With r2SCAN+U shifted to the HSE06 gap, we obtain for K$_3$Ce$_3$PuO$_8$ in R$\bar{3}$m a calculated onset above band gap of 0.00 eV, an onset of direct absorption at 10 per μm of 2.14 eV, a direct absorption at 589 nm of 0.62 per μm and an efficiency of an ideal solar cell 0.5 μm thick by direct absorption of 12.6 %.
With r2SCAN+rVV10 shifted to the HSE06 gap, we obtain for FrLa2AgS4 in Cmcm a calculated onset above band gap of 1.09 eV, an onset of direct absorption at 10 per μm of 3.63 eV, a direct absorption at 589 nm of 0.00 per μm and an efficiency of an ideal solar cell 0.5 μm thick by direct absorption of 6.1 %.